the study of adsorption in BEEF-vdW (on RPBE's structures) run on Ir2RuCsAs3 [F222, no. 22], (001) facet, slab: large finished: spread of the adsorption energy of O over BEEF-vdW's ensemble = 0.13 eV, spread of the adsorption energy of H2O over BEEF-vdW's ensemble = 0.21 eV, spread of the adsorption energy of O less that of H2O over BEEF-vdW's ensemble = 0.16 eV
the study of adsorption in BEEF-vdW (on RPBE's structures) run on MnP-type platinum silicide, (011) facet, slab: large finished: spread of the adsorption energy of O over BEEF-vdW's ensemble = 0.28 eV, spread of the adsorption energy of CO over BEEF-vdW's ensemble = 0.15 eV, spread of the adsorption energy of O less that of CO over BEEF-vdW's ensemble = 0.33 eV
the study of adsorption in BEEF-vdW (on RPBE's structures) run on Hg2Zr2Hf2C3 [P-3m1, no. 164], (01-13) facet, slab: large finished: spread of the adsorption energy of O over BEEF-vdW's ensemble = 0.33 eV
the study of adsorption in BEEF-vdW (on RPBE's structures) run on ordered ScAs0.5P0.5 [Fd-3m, no. 227], (100) facet finished: spread of the adsorption energy of O over BEEF-vdW's ensemble = 0.25 eV
the study of adsorption in BEEF-vdW (on RPBE's structures) run on Zr3Si2S [Pmmn], (001) surface, slab: large finished: spread of the adsorption energy of O over BEEF-vdW's ensemble = 0.31 eV